DFT results

Crystal & Symmetry & Case & Method & Result & experiment \\
\hline
ordered Y2In1.5Ga0.5Se & Pm, no. 6 & +1.6% axial strain in the [010] direction & GGA-PBEsol & density of states N(E) averaged over approximately EF ± 0.2 eV 0.236 states/eV per atom; strain energy 1.869 meV/atom; uniaxial stress (tension positive) 1.546 GPa & - \\
S & Cmcm, no. 63 & at 4 GPa & HSE06+D3 & unit-cell edge length a 9.011 Å; lattice constant b 4.863 Å; c-axis length 3.736 Å; crystallographic density Dx 2.601 g cm⁻³; average nearest-neighbor distance ⟨dNN⟩ 1.854 Å; shortest S nearest-neighbour distance 1.854 Å & S (S8 molecular solid, Fddd) at ambient pressure: density 2.07 g/cm³ (298 K) \\
RbGeSbI6 & P312, no. 149 & - & r2SCAN+SOC & ΔHf -0.8 eV/atom & - \\
Ba2HfO4 & Pbam, no. 55 & - & r²SCAN & electron effective mass 0.57 m0 & - \\